Within LAK, LaScAl4 (F-43m) is found to have an enthalpy of formation of -0.5 eV/atom.
Within r2SCAN, TiIrSi (P-62m) is found to have an enthalpy of formation of -1.0 eV/atom.